At the DFT-PBEsol level, Mn2FeCo (No. 160) (remark: without LO-TO splitting) shows a maximum zone-center phonon frequency (no LO-TO splitting) of 273 cm-1.

At the DFT-PBEsol level, Ti3GeC (No. 63) (remark: without LO-TO splitting) shows a maximum zone-center phonon frequency (no LO-TO splitting) of 640 cm-1.

At the PET-OMAD-S (machine-learned potential) level, Nb2Rh2InSb (No. 122) (remark: without LO-TO splitting) shows a maximum zone-center phonon frequency (no LO-TO splitting) of 239 cm-1.

According to DFT-PBEsol, RhCuSe4 (P2/m) (remark: without LO-TO splitting) has a maximum zone-center phonon frequency (no LO-TO splitting) of 272 cm-1.

According to PET-OMAD-S (machine-learned potential), Sc3Ru2PdIn3 (No. 189) (remark: without LO-TO splitting) has a maximum zone-center phonon frequency (no LO-TO splitting) of 232 cm-1.

According to MACE-MPA-0 (machine-learned potential), IrPd2Te6 (No. 162) (remark: without LO-TO splitting) has a maximum zone-center phonon frequency (no LO-TO splitting) of 160 cm-1.

At the MACE-MPA-0 (machine-learned potential) level, ZrSi2O6 (No. 15) (remark: without LO-TO splitting) shows a maximum zone-center phonon frequency (no LO-TO splitting) of 1034 cm-1.

According to PET-OMat-S (machine-learned potential), Nb5Cr4Fe (P4/mmm) (remark: without LO-TO splitting) has a maximum zone-center phonon frequency (no LO-TO splitting) of 273 cm-1.

According to DFT-PBEsol, LaScNiP2 (No. 186) (remark: without LO-TO splitting) has a maximum zone-center phonon frequency (no LO-TO splitting) of 317 cm-1.

According to SevenNet-0 (machine-learned potential), BaFeRhP2 (No. 119) (remark: without LO-TO splitting) has a maximum zone-center phonon frequency (no LO-TO splitting) of 316 cm-1.

According to EAM (force field), Ta4Pd (Fmmm) (remark: doubtful: it relaxed to a cell whose proportions differ from the given one's by over 8%; without LO-TO splitting) has a maximum zone-center phonon frequency (no LO-TO splitting) of 166 cm-1.

According to DFT-PBEsol, Ta7V6 (No. 166) (remark: without LO-TO splitting) has a maximum zone-center phonon frequency (no LO-TO splitting) of 341 cm-1.

At the DFT-r2SCAN level, RuRh2Co (No. 123) (remark: doubtful; without LO-TO splitting) shows a maximum zone-center phonon frequency (no LO-TO splitting) of 248 cm-1.

At the PET-OMat-S (machine-learned potential) level, NbWO4 (I41md) (remark: doubtful: it relaxed to a cell whose proportions differ from the given one's by over 8%; without LO-TO splitting) shows a maximum zone-center phonon frequency (no LO-TO splitting) of 734 cm-1.

At the PET-OMat-S (machine-learned potential) level, Cs2Ni3Te4 (Fmmm) (remark: without LO-TO splitting) shows a maximum zone-center phonon frequency (no LO-TO splitting) of 253 cm-1.

According to PET-OMat-S (machine-learned potential), MgSc2B6 (No. 191) (remark: without LO-TO splitting) has a maximum zone-center phonon frequency (no LO-TO splitting) of 773 cm-1.

At the PET-OMat-S (machine-learned potential) level, MnFe3Co2 (No. 65) (remark: without LO-TO splitting) shows a maximum zone-center phonon frequency (no LO-TO splitting) of 298 cm-1.

According to EAM (force field), Mo2Ni (No. 140) (remark: without LO-TO splitting) has a maximum zone-center phonon frequency (no LO-TO splitting) of 342 cm-1.

At the DFT-PBEsol level, YScCu2Ga2 (No. 164) (remark: without LO-TO splitting) shows a maximum zone-center phonon frequency (no LO-TO splitting) of 243 cm-1.

According to PET-OMat-S (machine-learned potential), Ti5Pd (No. 123) (remark: without LO-TO splitting) has a maximum zone-center phonon frequency (no LO-TO splitting) of 263 cm-1.

At the MACE-MPA-0 (machine-learned potential) level, SrRh2O6 (P-31m) (remark: without LO-TO splitting) shows a maximum zone-center phonon frequency (no LO-TO splitting) of 572 cm-1.

According to DFT-PBEsol, RuCoNiAl (No. 119) (remark: without LO-TO splitting) has a maximum zone-center phonon frequency (no LO-TO splitting) of 357 cm-1.

At the DFT-PBEsol level, Sc2HfZn6 (P6/mmm) (remark: without LO-TO splitting) shows a maximum zone-center phonon frequency (no LO-TO splitting) of 235 cm-1.

At the PET-OMat-S (machine-learned potential) level, CoAuIn3 (No. 156) (remark: without LO-TO splitting) shows a maximum zone-center phonon frequency (no LO-TO splitting) of 180 cm-1.